Crystal & Symmetry & System & Method & Remark & Substitution energy E_sub [eV] \\
\hline
B2 IrAl & Pm-3m & point defect Co_Al, 1 in 16 & r2SCAN+rVV10 & - & 1.76 \\
Fe7B3 & P63mc & point defect P_B, 1 in 12 & DFT-HSE06 & doubtful: it includes the strain energy of another functional's geometry & -0.03 \\
Hg3ZnSe4 & I-42m & point defect Al_Hg (site 2 of 2), 1 in 12 & BLYP+D3 & doubtful: it includes the strain energy of another functional's geometry & -1.82 \\
Sn3O4 & P21/c & point defect Cu_Sn (6-fold site), 1 in 12 & DFT-r2SCAN & doubtful: it includes the strain energy of another functional's geometry & 4.91 \\
Bi2SSeCl2 & P3m1 & Y substituting for Bi (next to 3 Cl and 3 Se), 1 in 8 & optB88-vdW & doubtful: it includes the strain energy of another functional's geometry & -4.69 \\
TiO2(B) & C2/m & point defect Zr_Ti (6-fold site), 1 in 12 & DFT (LDA) & doubtful: it includes the strain energy of another functional's geometry & -0.74 \\
monoclinic InVO4 & C2/m & point defect S_O (site 1 of 5), 1 in 32 & DFT-PBEsol & - & 3.23 \\
alpha-Zn3V2O8 & - & point defect Te_V, 1 in 4 & DFT-r2SCAN & - & 6.79 \\
Ag4CdGe2S7 & Cc & point defect Cl_S (site 6 of 7), 1 in 14 & r2SCAN+rVV10 & - & 0.19 \\
Ga2Al2P3Sb & Pm & point defect Se_Sb, 1 in 4 & DFT-PBEsol & - & -0.35 \\
Y2Pd3RhGe4 & C222 & point defect Co_Pd (4-fold site), 1 in 9 & DFT-r2SCAN & - & 0.61 \\
alpha-As2Te3 & C2/m & point defect Zr_Te (site 1 of 3), 1 in 18 & MS1 & doubtful: it includes the strain energy of another functional's geometry & -0.14 \\
MgBi2O6 & P42/mnm & point defect Ta_Bi, 1 in 8 & r2SCAN+rVV10 & - & -7.46 \\
A15 Mo3Si & - & point defect Na_Mo, 1 in 24 & DFT-PBEsol & - & 3.53 \\
AlICl6 & P21 & Te substituting for I, 1 in 6 & rVV10 & - & -0.52 \\
Mg2Pd3Sn3 & P63/mcm & Li substituting for Mg, 1 in 8 & DFT-PBEsol & - & -0.22 \\
Ag2GeS3 & Cm & point defect Cd_Ag, 1 in 12 & DFT-HSE06 & doubtful: it includes the strain energy of another functional's geometry & 0.13 \\
V7Ni & Im-3m & point defect Co_Ni, 1 in 4 & BEEF-vdW & - & -0.20 \\
Sr3RhN3 & P63/m & Ga substituting for Rh, 1 in 4 & DFT-HSE06 & - & -0.95 \\
Au5Ag & Cmmm & point defect Cu_Ag, 1 in 6 & DFT-HSE06 & - & 0.04 \\
Sc4SiAsS2 & P2/m & Zn substituting for Si, 1 in 4 & DFT-HSE06 & doubtful: it includes the strain energy of another functional's geometry & 1.73 \\
ZnCN2 & C2 & point defect Ge_C, 1 in 8 & DFT-r2SCAN & - & 3.32 \\
CsCuS & Cmcm & point defect Cl_S, 1 in 12 & DFT-HSE06 & - & 1.25 \\
Sn3S3Se2Te & P1 & Bi substituting for Te, 1 in 4 & r2SCAN+D3(BJ) & - & 0.81 \\
chalcopyrite AgGaS2 & I-42d & Ru substituting for Ga, 1 in 10 & DFT (LDA) & doubtful: it includes the strain energy of another functional's geometry & 2.96 \\
La6AgGa & C2/m & point defect Pt_Ag, 1 in 4 & DFT-PBEsol & - & -1.50 \\
LiAuP2 & C2/m & Cd substituting for Au, 1 in 12 & MACE-MPA-0 (machine-learned potential) & - & 0.58 \\
ZrTi3Ge3Si5 & P2 & Ga substituting for Ge (next to 2 Ge, 7 Si, 3 Ti and 2 Zr), 1 in 9 & DFT-PBEsol & - & 0.36 \\
Ta3Pt & Pm-3n & Pd substituting for Pt, 1 in 8 & PET-OMat-S (machine-learned potential) & - & 1.19 \\
Rb2MgMnF6 & Fm-3m & point defect Ca_Mg, 1 in 4 & DFT-PBEsol & - & -0.77 \\
Sc3BSn & R-3m & point defect Pb_Sn, 1 in 7 & SG4 & - & 0.53 \\
Sc2Rh4Pt2B & I4/mmm & point defect C_B, 1 in 4 & r2SCAN+rVV10 & - & 1.35 \\